ScAgCuGa (#216) by HSE12 => density of states within about 0.4 eV of the Fermi level 0.249 states/eV per atom, shear modulus (Hill average) 30.20 GPa, Young's modulus (Hill average) 82.52 GPa, elastic constant C11 119.2 GPa, elastic constant C12 94.75 GPa, elastic constant C44 54.40 GPa
Zn$_4$Ga$_2$MgAl (#12), m/n superlattice, m = 2, n = 2 by r²SCAN (remark: doubtful: the k-mesh, or the interpolation on it, may be too coarse) => mean distance from Mg to its 12 nearest neighbours 2.860 Å
Ir$_2$GaSn (#187) by LDA (VWN) => calculated band gap 0.00 eV
AlGaN$_2$ (#156), m/n superlattice, m = 3, n = 3 by PBEsol => volume 10.9 Å³ per atom
Au$_4$AgIn (#65) by HSE06 => formation energy -0.11 eV per atom
TaNi$_3$Ga$_2$ (#123) by PET-OMat-S (machine-learned potential) => formation energy -0.31 eV per atom
FeCo$_2$Ir$_2$ZnGa$_2$ (#123), m/n superlattice, m = 2, n = 2 by PBEsol+DMFT => largest lasting moment of a d shell in the paramagnet 2.688 μB, largest instantaneous moment of a d shell 2.874 μB
Si$_2$SnGe (#115), m/n superlattice, m = 1, n = 1 by r²SCAN => volume 24.2 Å³ per atom
rock-salt CdTe (Fm-3m) by r²SCAN => reflectance at 589 nm 39.37 %, refractive index at 589 nm 4.224, refractive index at 193 nm 1.153 [experiment: CdTe (F-43m): refractive index = 2.69 (at 5000 nm)]
SrLiCuO$_2$ (#115), m/n superlattice, m = 2, n = 2 by rigid-ion Morse (force field) (remark: doubtful: it relaxed to a cell whose proportions differ from the given one's by over 8%) => volume 13.8 Å³ per atom
HfZrCu$_2$Ga$_2$ (#164), m/n superlattice, m = 1, n = 1 by MACE-MPA-0 (machine-learned potential) => volume 16.4 Å³ per atom
Cu$_2$Al$_3$ (#164) by EAM (force field) => volume 16.0 Å³ per atom